Calculated properties

Q: What does r²SCAN give for a Ga atom (bonded to 4 O; 3.30 Å from the defect) at an O vacancy (charge +2; the missing O was bonded to 2 In, 1 Ga and 1 Zn; nearest metals Zn at 2.2 Å, In at 2.5 Å, In at 2.6 Å, Ga at 3.0 Å and Ga at 3.3 Å) in amorphous InGaZnO4 of low density (5.53 g/cm³) (remark: such values missed their lab check; a learned potential made the glass; includes a lasting rearrangement of the glass)?
A: The ⁷¹Ga quadrupole coupling C_Q (eQV_zz/h) is -29.6 MHz and the electric field gradient asymmetry parameter is 0.63.